Computed values

Task: estimate the HSE06 on r2SCAN geometries result for an In atom (neighbours O at 2.06, 2.08, 2.08 and 2.09 Å; nearest metal In at 3.16 Å; 2.26 Å from the defect) at an O vacancy (charge +2; the missing O was bonded to 1 In, 1 Ga and 1 Zn; nearest metals Ga at 2.0 Å, Zn at 2.1 Å, In at 2.3 Å, Ga at 2.6 Å and Ga at 3.3 Å) in amorphous InGaZnO4 of low density (5.53 g/cm³) (remark: such values missed their lab check, which had only other elements; a learned potential made the glass; includes a lasting rearrangement of the glass).
Answer: indium-115 quadrupolar coupling C_Q 320 MHz and electric field gradient asymmetry parameter 0.32